DFT results

Formula; Symmetry; Functional; Result
TaNi12Ge3; P4/mmm; r²SCAN; "number of electrons in occupied 4p states per Ge atom 3.1; mean energy of the filled germanium 4p states measured from the Fermi level -5.10 eV"
Zr2Rh6C; Fm-3m, #225; r²SCAN; "lightness in the CIE L*a*b* color space 76; color coordinate a* 3; yellowness (b*) -3; chroma (C*ab) 5"